Calculated properties

wurtzite GaN, Be–vacancy complex (Be_Ga–V_Ga), charge -1, spin 3/2, about C1 symmetry, nucleus: Ga with 4 N at 1.92 to 1.95 Å, 5.23 Å from the atom with the most spin / hybrid DFT (HSE06) (remark: the isotropic part lacks core polarization) / gallium-69 hyperfine parameter along the principal axis of weakest coupling: -33.1 MHz / middle principal value of A(⁶⁹Ga) by magnitude: -33.7 MHz / ⁶⁹Ga A-tensor eigenvalue of largest magnitude: -34.2 MHz